Relaxed structures from a DFT study of P on As's site in Ga3AlAs4 (P-43m)

They can include metastable forms and reference structures, such as a clean host or a free molecule. Learned potentials proposed many of the starting structures, and made any amorphous part.

A periodic cell (Al6As23Ga18P), relaxed in r2SCAN:
48
Lattice="-5.6712 -5.6712 5.6712 -5.6712 5.6712 5.6712 -5.6712 0 -11.3425" pbc="T T T"
As -7.072 -1.402 -9.932
Ga -8.503 -0.013 -8.499
As -9.926 -1.43 -7.076
As -7.076 1.416 -7.099
Al -5.678 -0.006 -5.671
Ga -8.499 2.838 -5.681
Al -11.3 -5.627 -5.632
Ga -8.541 -2.876 -5.642
P -9.921 -4.254 -4.256
As -12.745 -1.431 -4.259
As -7.1 -1.431 -4.261
As -9.923 1.419 -4.257
As -4.258 1.415 -4.253
Ga -11.307 -2.875 -2.876
Ga -14.169 -0.012 -2.842
Ga -8.506 -0.004 -2.839
Ga -2.831 0.001 -2.831
Ga -11.347 2.839 -2.835
As -15.598 -1.4 -1.404
As -9.927 -1.432 -1.433
As -4.255 -1.415 -1.417
As -12.768 1.416 -1.414
As -7.086 1.417 -1.421
As -9.926 4.27 -1.43
Ga -8.507 -2.841 -0.006
Al -11.342 -0.006 -0.015
Al -5.67 0.005 0.002
Ga -8.504 2.845 -0.013
As -12.768 -1.402 1.412
As -7.085 -1.42 1.412
As -9.924 1.418 1.402
As -4.251 1.417 1.426
As -7.085 4.261 1.413
Ga -11.348 -2.827 2.831
Ga -5.668 -2.839 2.833
Ga -14.213 0.033 2.795
Ga -8.505 0.001 2.827
Ga -11.342 2.834 2.829
Ga -5.669 2.846 2.84
As -12.769 1.414 4.236
As -7.073 -4.258 4.263
As -9.925 -1.414 4.252
As -7.085 1.418 4.251
Ga -8.505 -2.839 5.667
Al -11.345 0.006 5.662
Al -5.67 0.001 5.669
Ga -8.497 2.843 5.667
As -9.917 1.416 7.082

A periodic cell (Al6As23Ga18P, charge +2), relaxed in r2SCAN:
48
Lattice="-5.6712 -5.6712 5.6712 -5.6712 5.6712 5.6712 -5.6712 0 -11.3425" pbc="T T T"
Al -5.735 -0.06 -11.236
As -7.244 1.467 -7.023
Ga -8.256 -2.608 -5.916
Al -5.71 0.14 -5.711
Al -11.373 -0.003 -5.622
Ga -8.602 2.884 -5.63
As -7.033 -1.378 -4.264
As -12.733 -1.477 -4.217
As -9.962 1.436 -4.233
P -10.226 -4.794 -3.691
Ga -11.429 2.891 -2.951
Ga -5.607 -2.788 -2.853
Ga -8.53 0.009 -2.867
Ga -14.17 -0.038 -2.833
Ga -2.808 0.016 -2.795
Ga -11.393 -2.921 -2.739
As -10.164 4.767 -1.935
As -9.88 -1.461 -1.465
As -7.039 1.395 -1.487
As -6.97 -4.178 -1.387
As -15.626 -1.359 -1.367
As -4.232 -1.402 -1.429
As -12.708 1.394 -1.443
Al -11.258 -0.023 -0.063
Ga -8.481 -2.825 0
Al -5.65 -0.014 0.008
Ga -8.215 2.602 0.219
As -12.655 -1.456 1.336
As -9.873 -4.262 1.405
As -1.587 -1.467 1.366
As -7.06 -1.434 1.418
As -9.921 1.402 1.412
As -4.278 1.432 1.435
As -7.052 4.295 1.443
Ga -5.679 -2.891 2.836
Ga -11.265 -2.83 2.81
Ga -8.459 -0.027 2.848
Ga -2.881 0 2.841
Ga -13.792 0.078 2.759
Ga -5.65 2.846 2.888
As -7.062 -4.256 4.316
As -9.893 -1.429 4.257
As -4.323 -1.429 4.27
As -7.084 1.41 4.265
Ga -8.584 2.769 5.629
Ga -8.505 -2.847 5.697
Al -11.293 -0.017 5.661
As -9.919 1.375 7.106

A periodic cell (Al12As47Ga36P), relaxed in r2SCAN:
96
Lattice="5.6712 11.3425 5.6712 5.6712 5.6712 -11.3425 -5.6712 11.3425 -5.6712" pbc="T T T"
Ga 0.001 14.18 -14.176
As 1.415 15.611 -12.769
Ga 2.838 8.505 -11.341
Al 0 11.342 -11.342
Ga 2.834 14.187 -11.347
Al -0.001 17.013 -11.341
Ga 2.837 19.849 -11.344
As 4.268 9.915 -9.927
As 1.418 12.758 -9.927
As -1.418 15.597 -9.925
As 4.256 15.598 -9.927
As 1.416 18.43 -9.925
As 4.256 21.267 -9.927
Ga 2.839 5.668 -8.506
Ga 5.703 8.466 -8.544
Ga -2.836 11.339 -8.504
Ga 2.843 11.335 -8.509
Ga -0.006 14.175 -8.503
Ga 5.673 14.178 -8.506
Ga 2.835 17.011 -8.505
Ga 5.672 19.848 -8.505
Ga 2.837 22.683 -8.506
As 4.265 7.086 -7.097
As 1.417 9.926 -7.088
As 7.084 9.909 -7.102
As -1.428 12.757 -7.078
As 4.256 12.757 -7.089
As 1.411 15.597 -7.086
As 7.091 15.597 -7.087
As 4.252 18.429 -7.086
As 1.414 21.267 -7.089
As 7.088 21.267 -7.085
As 4.255 24.102 -7.088
Al 0 5.67 -5.671
Ga -2.834 8.508 -5.669
Ga 2.839 8.503 -5.676
Al 0 11.342 -5.672
Al 5.676 11.335 -5.681
Ga 2.833 14.176 -5.674
Ga 8.517 14.185 -5.668
Al -0.01 17.006 -5.666
Al 5.672 17.012 -5.672
Ga 2.831 19.847 -5.671
Al -5.633 11.382 -5.631
Ga -2.873 14.137 -5.639
As 1.415 7.087 -4.253
As -1.427 9.941 -4.256
As 4.257 9.926 -4.261
P -4.255 12.761 -4.254
As 1.417 12.758 -4.254
As 7.092 12.757 -4.26
As -1.431 15.581 -4.257
As 4.253 15.597 -4.257
As 9.942 15.61 -4.256
As 7.087 18.428 -4.254
As 4.253 21.268 -4.256
As 1.41 18.428 -4.25
Ga -2.875 11.378 -2.875
Ga 0 2.834 -2.832
Ga -2.836 5.67 -2.836
Ga 2.833 5.664 -2.828
Ga -0.006 8.515 -2.837
Ga 5.668 8.505 -2.837
Ga 2.838 11.339 -2.836
Ga -0.002 14.177 -2.834
Ga 5.671 14.176 -2.84
Ga -2.837 17.008 -2.836
Ga 2.836 17.012 -2.834
Ga 5.67 19.849 -2.837
Ga 0.003 19.857 -2.825
As 1.415 4.243 -1.403
As -1.418 7.09 -1.416
As 4.253 7.085 -1.415
As 1.415 9.927 -1.416
As -1.43 12.756 -1.43
As 4.256 12.757 -1.418
As 1.415 15.595 -1.415
As 7.087 15.597 -1.418
As -1.418 18.431 -1.418
As 4.254 18.43 -1.415
As 1.415 21.282 -1.399
Al -0.001 5.671 -0.001
Ga 2.836 8.507 0.003
Al -0.007 11.343 -0.007
Al 5.671 11.341 0.001
Ga 2.837 14.177 0.001
Ga 8.505 14.177 0
Al -0.001 17.014 -0.001
As 1.417 7.087 1.417
As 4.256 9.926 1.42
As 1.414 12.757 1.415
As 7.087 12.757 1.417
As 4.256 15.596 1.417
As 1.415 18.429 1.417
Ga 2.84 11.344 2.84
As 4.267 12.757 4.267

A periodic cell (Al6As23Ga18P), relaxed in HSE06:
48
Lattice="-5.6712 -5.6712 5.6712 -5.6712 5.6712 5.6712 -5.6712 0 -11.3425" pbc="T T T"
As -7.072 -1.402 -9.932
Ga -8.503 -0.013 -8.499
As -9.926 -1.43 -7.076
As -7.076 1.416 -7.099
Al -5.678 -0.006 -5.671
Ga -8.499 2.838 -5.681
Al -11.3 -5.627 -5.632
Ga -8.541 -2.876 -5.642
P -9.921 -4.254 -4.256
As -12.745 -1.431 -4.259
As -7.1 -1.431 -4.261
As -9.923 1.419 -4.257
As -4.258 1.415 -4.253
Ga -11.307 -2.875 -2.876
Ga -14.169 -0.012 -2.842
Ga -8.506 -0.004 -2.839
Ga -2.831 0.001 -2.831
Ga -11.347 2.839 -2.835
As -15.598 -1.4 -1.404
As -9.927 -1.432 -1.433
As -4.255 -1.415 -1.417
As -12.768 1.416 -1.414
As -7.086 1.417 -1.421
As -9.926 4.27 -1.43
Ga -8.507 -2.841 -0.006
Al -11.342 -0.006 -0.015
Al -5.67 0.005 0.002
Ga -8.504 2.845 -0.013
As -12.768 -1.402 1.412
As -7.085 -1.42 1.412
As -9.924 1.418 1.402
As -4.251 1.417 1.426
As -7.085 4.261 1.413
Ga -11.348 -2.827 2.831
Ga -5.668 -2.839 2.833
Ga -14.213 0.033 2.795
Ga -8.505 0.001 2.827
Ga -11.342 2.834 2.829
Ga -5.669 2.846 2.84
As -12.769 1.414 4.236
As -7.073 -4.258 4.263
As -9.925 -1.414 4.252
As -7.085 1.418 4.251
Ga -8.505 -2.839 5.667
Al -11.345 0.006 5.662
Al -5.67 0.001 5.669
Ga -8.497 2.843 5.667
As -9.917 1.416 7.082

A periodic cell (Al6As23Ga18P, charge +2), relaxed in HSE06 with forces of up to 0.11 eV/Å left:
48
Lattice="-5.6712 -5.6712 5.6712 -5.6712 5.6712 5.6712 -5.6712 0 -11.3425" pbc="T T T"
Al -5.737 -0.063 -11.234
As -7.244 1.468 -7.018
Ga -8.247 -2.595 -5.925
Al -5.709 0.144 -5.71
Al -11.37 0 -5.619
Ga -8.609 2.894 -5.641
As -7.028 -1.375 -4.262
As -12.725 -1.477 -4.216
As -9.955 1.437 -4.238
P -10.231 -4.808 -3.681
Ga -11.43 2.884 -2.958
Ga -8.537 0.004 -2.867
Ga -14.17 -0.032 -2.841
Ga -2.81 0.011 -2.787
Ga -11.393 -2.926 -2.737
As -10.18 4.773 -1.944
As -9.886 -1.465 -1.463
As -7.036 1.391 -1.498
As -6.975 -4.177 -1.377
As -4.242 -1.403 -1.42
As -15.633 -1.346 -1.378
As -12.707 1.392 -1.441
Al -11.26 -0.026 -0.061
Ga -8.486 -2.824 0.007
Al -5.655 -0.009 0.009
Ga -8.193 2.589 0.234
As -12.66 -1.46 1.332
As -9.872 -4.268 1.411
As -1.591 -1.463 1.369
As -7.057 -1.434 1.417
As -9.923 1.4 1.408
As -4.276 1.433 1.428
As -7.045 4.303 1.448
Ga -5.678 -2.891 2.836
Ga -11.261 -2.826 2.809
Ga -8.459 -0.026 2.844
Ga -2.884 0.008 2.843
Ga -13.794 0.077 2.762
Ga -11.28 2.876 2.821
Ga -5.649 2.842 2.887
As -7.057 -4.259 4.317
As -9.887 -1.428 4.256
As -4.325 -1.424 4.27
As -7.081 1.404 4.264
Ga -8.581 2.768 5.629
Ga -8.499 -2.845 5.695
Al -11.29 -0.019 5.656
As -9.925 1.377 7.101

A periodic cell (Al6As23Ga18P), relaxed in DD-RSH-CAM:
48
Lattice="-5.6712 -5.6712 5.6712 -5.6712 5.6712 5.6712 -5.6712 0 -11.3425" pbc="T T T"
As -7.067 -1.398 -9.937
Ga -8.503 -0.014 -8.499
As -9.93 -1.425 -7.071
As -7.072 1.412 -7.096
Al -5.678 -0.005 -5.67
Ga -8.499 2.838 -5.682
Al -11.301 -5.626 -5.632
Ga -8.541 -2.877 -5.642
P -9.925 -4.258 -4.26
As -12.74 -1.427 -4.264
As -7.096 -1.427 -4.265
As -9.927 1.415 -4.261
As -4.262 1.411 -4.256
Ga -11.307 -2.875 -2.876
Ga -14.169 -0.013 -2.842
Ga -8.506 -0.005 -2.84
Ga -2.831 0 -2.831
Ga -11.347 2.839 -2.835
As -15.602 -1.395 -1.399
As -9.931 -1.427 -1.428
As -4.26 -1.41 -1.412
As -12.764 1.412 -1.411
As -7.082 1.413 -1.418
As -9.931 4.275 -1.425
Ga -8.507 -2.842 -0.007
Al -11.342 -0.005 -0.015
Al -5.67 0.006 0.003
Ga -8.504 2.845 -0.013
As -12.763 -1.398 1.407
As -7.081 -1.416 1.407
As -9.928 1.414 1.399
As -4.255 1.413 1.423
As -7.08 4.265 1.408
Ga -11.348 -2.827 2.831
Ga -5.668 -2.839 2.833
Ga -14.213 0.032 2.795
Ga -8.505 0 2.827
Ga -11.342 2.834 2.829
Ga -5.669 2.846 2.84
As -12.765 1.41 4.24
As -7.069 -4.262 4.267
As -9.93 -1.409 4.257
As -7.081 1.414 4.254
Ga -8.505 -2.84 5.666
Al -11.345 0.007 5.662
Al -5.671 0.002 5.67
Ga -8.497 2.843 5.667
As -9.92 1.412 7.078

A periodic cell (Al6As23Ga18P, charge +2), relaxed in DD-RSH-CAM:
48
Lattice="-5.6712 -5.6712 5.6712 -5.6712 5.6712 5.6712 -5.6712 0 -11.3425" pbc="T T T"
Al -5.735 -0.06 -11.227
As -7.244 1.467 -7.015
Ga -8.269 -2.619 -5.898
Al -5.706 0.141 -5.712
Al -11.369 0.001 -5.618
Ga -8.613 2.895 -5.64
As -7.025 -1.374 -4.266
As -12.72 -1.476 -4.219
As -9.959 1.434 -4.236
P -10.218 -4.807 -3.687
Ga -8.535 0.002 -2.87
Ga -11.429 2.883 -2.947
Ga -14.167 -0.033 -2.841
Ga -2.808 0.013 -2.784
Ga -11.389 -2.928 -2.741
As -10.166 4.774 -1.94
As -9.885 -1.464 -1.465
As -7.037 1.391 -1.499
As -6.969 -4.173 -1.368
As -4.244 -1.399 -1.417
As -15.637 -1.338 -1.375
As -12.709 1.387 -1.43
Al -11.256 -0.028 -0.064
Ga -8.488 -2.823 0.009
Al -5.657 -0.006 0.007
Ga -8.216 2.613 0.205
As -12.653 -1.463 1.323
As -9.874 -4.274 1.408
As -1.59 -1.464 1.369
As -7.054 -1.43 1.416
As -9.927 1.405 1.396
As -4.28 1.43 1.427
As -7.051 4.307 1.439
Ga -5.678 -2.891 2.835
Ga -11.26 -2.827 2.808
Ga -8.463 -0.023 2.839
Ga -2.887 0.004 2.847
Ga -13.778 0.079 2.759
Ga -11.279 2.877 2.819
Ga -5.651 2.848 2.885
As -7.051 -4.261 4.324
As -9.889 -1.425 4.257
As -4.329 -1.429 4.281
As -7.076 1.4 4.263
Ga -8.582 2.764 5.626
Ga -8.5 -2.845 5.695
Al -11.291 -0.019 5.656
As -9.926 1.373 7.1
